DFT results

r²SCAN with semicore states run on am-InGaZnO4, Zn atom (bonded to 4 O at 1.93 to 2.10 Å), defect-free, quenched sample 4 (remark: such values missed their lab check; a learned potential made the glass) finished: quadrupole coupling C_Q of ⁶⁷Zn = -18.8 MHz